DFT results

At the r2SCAN meta-GGA level, Ge(As) in AlIn₂P₂As (space group P3m1) (site fraction 1/4) (remark: doubtful: the moment doesn't fit the electron count, so bands are partly filled on this k-mesh) shows a net spin magnetization integrated over the cell of 0.556 μB and a largest local magnetic moment (spin contribution) of 0.106 μB. At the DFT (PBE) level, a (100) surface slab of TiTaSi₂ (thickness t ≈ 7 Å (ordered-cell indices)) shows an a-axis lattice constant of 4.560 Å, a cell parameter along the b axis of 7.540 Å, an average distance from each atom to its closest neighbor of 2.587 Å and a separation of the outermost nuclei along the surface normal of 5.463 Å. At the DFT (PBE) level, the (010) surface plane of B₃N₂P (space group Cm) (4.0 Å thick) shows an average distance from each atom to its closest neighbor of 1.469 Å, a separation of the film's two opposite outermost atomic planes of 3.534 Å and a smallest interatomic separation of 1.287 Å. According to DFT (PBE), the (11-20) surface plane of VSi₃C₄ (space group P3m1) (4.7 Å thick) has a surface energy γ of 2.40 J/m^2. At the DFT (PBEsol) level, Hf(Ti) in a sheet of TiCdCl₆ (site fraction 1/4) shows an ionization potential of 7.80 eV. At the DFT-LDA level, the (001) surface of HfOS (space group P213) (5.6 Å film) shows an ionization potential of 5.82 eV. According to PW91, the (110) surface of RuO2 (space group I41/amd) (5.4 Å film) has an electron work function of 4.83 eV. In the lab, RuO2 (P42/mnm) shows a work function of 4.9 eV. At the DFT (PBEsol) level, Cd(Ga) in GaInSc₂N₄ (space group R-3m) (site fraction 1/4) shows an a-axis lattice constant of 3.206 Å, a c of 30.42 Å, an average distance from the impurity site to the 6 nearest atoms of 2.309 Å and a ΔV_atom/V_atom of 2.025 %. At the HSE06@PBE level, the (010) surface plane of Sn₂Ge₄Se₃Te₃ (space group Cm) (6.3 Å thick) shows an ionization potential of 4.94 eV. According to r2SCAN meta-GGA, a freestanding sheet of W₄Te₃Se₅ has a calculated VBM–CBM gap of 1.58 eV. According to HSE06 hybrid DFT, wolframite-type scandium orthotantalate has a calculated largest energy gap near the Fermi level of 5.830 eV and a calculated energy gap between occupied and unoccupied states of 5.830 eV. According to PBE+D3(BJ), Ga₃Se₂S (space group Cm) has an a-axis lattice constant of 15.88 Å, a cell parameter along the b axis of 3.724 Å, a c of 11.66 Å, a density of 4.679 g cm⁻³, an average distance from each atom to its closest neighbor of 2.426 Å and a conventional unit cell angle β of 124.7 degrees. According to HSE06@PBE, neutral V(Si) (site 1 of 2) in YSi₂TaO₈ (space group I-4m2) (simulation box of 36 atoms) has a calculated largest energy gap near the Fermi level of 4.016 eV and a calculated energy gap between occupied and unoccupied states of 4.016 eV. At the DFT (PBE) level, Fe(Ir) in IrTiO₄ (space group Cmmm) (site fraction 1/4) shows an electronic density of states near the Fermi level (within about 0.4 eV) of 0.441 states/eV per atom, a spin polarization ratio near the Fermi energy of -12.33 %, a net spin magnetization integrated over the cell of 1.345 μB and a largest local magnetic moment (spin contribution) of 1.438 μB. At the PBEsol+SOC level, ZrMo2 (space group I41/amd) (under -0.8% of biaxial strain in the (001) plane) shows an electronic density of states near the Fermi level (within about 0.4 eV) of 0.633 states/eV per atom. At the PBE+D3 level, the (110) surface of Cs2RbI3 (space group I4/mmm) (15.1 Å film) (remark: doubtful: it includes the strain energy of another functional's geometry) shows a surface energy γ of 0.14 J/m^2. At the r2SCAN meta-GGA level, the (010) surface plane of Ge₂SeTe (space group Cm) (12.1 Å thick) shows an ionization potential of 5.00 eV. At the DFT (PBE) level, the (100) surface plane of Al₄CuTi (space group P4/nmm) (4.0 Å thick) shows an average distance from each atom to its closest neighbor of 2.529 Å, a separation of the film's two opposite outermost atomic planes of 3.811 Å and a smallest interatomic separation of 2.412 Å. At the PBEsol+D3(BJ) level, SnSSe (space group P63mc) shows a calculated direct band gap of 0.871 eV. According to DFT (PBE), Au(Pt) in PtHfSi₂ (space group Pmc2₁) (-1.2% biaxial strain in the (010) plane (indexed on the ordered cell), 12.5% Au doping) has an a-axis lattice constant of 3.120 Å, a cell parameter along the b axis of 6.927 Å, a c of 6.082 Å, an average distance from the impurity site to the 6 nearest atoms of 2.621 Å and a ΔV_atom/V_atom of 0.374 %. According to DFT (PBE), 1T-tantalum disulphide has an electronic density of states near the Fermi level (within about 0.2 eV) of 0.469 states/eV per atom and an average electron speed at the Fermi level of 5.558 10⁵ m/s. At the r2SCAN meta-GGA level, a freestanding sheet of CdI2-type iron diiodide (2-layer-thick film) shows an electronic density of states near the Fermi level (within about 0.2 eV) of 0.978 states/eV per atom, a spin polarization ratio near the Fermi energy of -100 % and a largest local magnetic moment (spin contribution) of 3.569 μB. According to DFT (PBE), AlGaN₂ (space group P3m1) has a calculated largest energy gap near the Fermi level of 2.922 eV and a calculated energy gap between occupied and unoccupied states of 2.922 eV. According to DFT (PBE), the (010) surface plane of NiCoGe₂ (space group Pmc2₁) (5.9 Å thick) has an average distance from each atom to its closest neighbor of 2.309 Å, a separation of the film's two opposite outermost atomic planes of 4.494 Å and a smallest interatomic separation of 2.291 Å.